Ba2Sr3Sb4 (P21/c); r²SCAN+rVV10; bulk over shear modulus: 1.61; longitudinal sound speed: 3.52 km/s; transverse sound speed: 2.05 km/s; mean sound speed: 2.27 km/s; Debye temperature: 203 K; minimum lattice thermal conductivity: 0.38 W/(m K)
bismuth neptunium plutonium oxide BiNpPuO2 (No. 63); r2SCAN; magnetisation: 0.96 T; spin polarisation at Fermi level: 71 %
intermetallic MgPtAuIn (No. 216); r2SCAN; electrons per atom (filled shells, In 5p): 2.7; band centre from the Fermi level (filled shells, In 5p): -3.98 eV
SrZrAs2 (R3m); r²SCAN+rVV10; absorption of a small sphere in water (400 to 700 nm): 15 μm²/μm³; absorption of a small sphere in water (700 to 1350 nm): 5.3 μm²/μm³